the reaction Mo(CH2CHCH2)Cp(CO)2* → Mo(CH2CCH2)Cp(CO)2* + H* on Mo(321) precovered with 10.8 O per nm², 1.67 nm² cell by harmonic transition-state theory on RPBE//rev-vdW-DF2 (remark: an adsorbed state may be short-lived; it may split as it lands; may be too fast, as any rise to the separated fragments isn't counted; the reactant is unbound in this method, so this means little) -> 200 °C forward rate constant, log10(k/s⁻¹) -5.3, 300 °C forward rate constant, log10(k/s⁻¹) -2.2, 400 °C forward rate constant, log10(k/s⁻¹) 0.0
bond-breaking step Rh(CH2CHCH2)(CO)2* → Rh(CH2CHCH)(CO)2* + H* on hydrogen-precovered rhodium (111), 9.9 H nm⁻², supercell area of 1.01 nm² by harmonic transition-state theory on optB88-vdW//rev-vdW-DF2 (remark: the same calculation in rev-vdW-DF2 missed its lab check on clean surfaces' barriers; the barrier may be too high, as the path starts above the reactants' lowest state; may be too fast, as any rise to the separated fragments isn't counted) -> 200 °C forward rate constant, log10(k/s⁻¹) -1.2, 300 °C forward rate constant, log10(k/s⁻¹) 1.1, 400 °C forward rate constant, log10(k/s⁻¹) 2.6, log10 of the reactive sticking coefficient at 300 °C, neglecting site blocking by the layer 0.0
the reaction CHCHCCHCO* → CHCHCCHC* + O* on Ir(100) by harmonic transition-state theory on rev-vdW-DF2 (remark: this method missed its lab check on barriers) -> 200 °C forward rate constant, log10(k/s⁻¹) 1.0, 300 °C forward rate constant, log10(k/s⁻¹) 2.9, 400 °C forward rate constant, log10(k/s⁻¹) 4.3, 300 °C reverse rate constant per site at unit coverages, log10(k/s⁻¹) 5.0
CH3CH(CH3)OH* → CH3C(CH3)OH* + H*, Ru(0001), 3.1 Me-amd nm⁻² precoverage, 1.59 nm² cell, Me-amd: N,N'-dimethylacetamidinate by harmonic transition-state theory on rev-vdW-DF2 (remark: this method missed its lab check on clean surfaces' barriers; the barrier may be too high, as the path starts above the reactants' lowest state; may be too fast, as any rise to the separated fragments isn't counted) -> 200 °C forward rate constant, log10(k/s⁻¹) -4.7, 300 °C forward rate constant, log10(k/s⁻¹) -2.0, 400 °C forward rate constant, log10(k/s⁻¹) -0.2, log10 of the reactive sticking coefficient at 300 °C, neglecting site blocking by the layer -14.8